an isolated pair of neutral N and Ru atoms, lowest electronic state found, relative to the separate atoms | scalar-relativistic r2SCAN (remark: not checked against measurements) | pair potential V(r) at r = 0.45 Å: 846.6 eV | pair potential V(r) at r = 0.5 Å: 628.5 eV | pair potential V(r) at r = 0.6 Å: 351.6 eV | pair potential V(r) at r = 0.7 Å: 191.5 eV | pair potential V(r) at r = 0.8 Å: 102.6 eV | pair potential V(r) at r = 0.9 Å: 54.07 eV
helium–bromine neutral-atom pair in isolation, most stable electronic state found, E = 0 for the dissociated atoms | scalar-relativistic PBE0 (remark: not checked against measurements) | pair potential V(r) at r = 0.07 Å: 8451.9 eV | pair potential V(r) at r = 0.1 Å: 4951.9 eV | pair potential V(r) at r = 0.125 Å: 3448.3 eV | pair potential V(r) at r = 0.15 Å: 2504.9 eV | pair potential V(r) at r = 0.2 Å: 1432.3 eV | pair potential V(r) at r = 0.25 Å: 890.7 eV
an isolated pair of neutral Br atoms, lowest electronic state found, relative to the separate atoms | scalar-relativistic ωB97M-V (remark: not checked against measurements) | pair potential V(r) at r = 0.7 Å: 616.0 eV | pair potential V(r) at r = 0.8 Å: 370.0 eV | pair potential V(r) at r = 0.9 Å: 235.3 eV | pair potential V(r) at r = 1 Å: 154.7 eV | pair potential V(r) at r = 1.1 Å: 102.6 eV | pair potential V(r) at r = 1.2 Å: 67.60 eV
gallium–barium neutral-atom pair in isolation, most stable electronic state found, E = 0 for the dissociated atoms | scalar-relativistic Hartree-Fock (remark: not checked against measurements) | pair potential V(r) at r = 2.2 Å: 3.075 eV | pair potential V(r) at r = 2.4 Å: 1.319 eV | pair potential V(r) at r = 2.6 Å: 0.351 eV